Simulation summary

compound & space group & functional & result \\
\hline
C7H10Cl3NO4 & P3_1, no. 144 & r2SCAN+rVV10 & Vzz at the N nucleus 2.78 ×10²¹ V/m²; asymmetry parameter η of the N EFG tensor 0.85; absolute value of eQV_zz/h at the nitrogen nucleus 1.38 MHz; maximum nitrogen nuclear quadrupole resonance (NQR) frequency 1.32 MHz \\
MgGa2Te4 & I-4 & r2SCAN+rVV10 shifted to the HSE06 gap & refractive index for 589 nm light polarised normal to the c axis 3.18; refractive index along the c axis at 589 nm 3.23 \\